Simulation summary

At the DFT (r2SCAN) level, ZnGa5O8 (F-43m, #216) shows a difference in %R between polarizations (λ = 633 nm) of 0 points, an imaginary part of the interband dielectric function averaged over 800–2500 nm of 1.8, a mean absorption cross section per unit volume of a small sphere in water at wavelengths from 700 to 1350 nm of 28.5 μm² per μm³ and a mean absorption cross section per unit volume of a small sphere in water at wavelengths from 400 to 700 nm of 6.2 μm² per μm³.
At the r2SCAN+U level, Na4GaVO4 (R-3m, #166) (wavelength: 633, thickness: 10) shows a difference in %R between polarizations (λ = 633 nm) of 61 points, a mean absorption cross section per unit volume of a small sphere in water at wavelengths from 400 to 700 nm of 16.3 μm² per μm³, a mean absorption cross section per unit volume of a small sphere in water at wavelengths from 700 to 1350 nm of 32.6 μm² per μm³ and an imaginary part of the interband dielectric function averaged over 800–2500 nm of 0.7.
According to r2SCAN+rVV10, In3SnO6 (R3, #146) has a difference in %R between polarizations (λ = 633 nm) of 2 points, an imaginary part of the interband dielectric function averaged over 800–2500 nm of 0.8, a mean absorption cross section per unit volume of a small sphere in water at wavelengths from 700 to 1350 nm of 38.5 μm² per μm³ and a mean absorption cross section per unit volume of a small sphere in water at wavelengths from 400 to 700 nm of 2.9 μm² per μm³.
At the r2SCAN+rVV10 level, HgSiN (P-3m1) (wavelength: 633, thickness: 10) shows a difference in %R between polarizations (λ = 633 nm) of 67 points.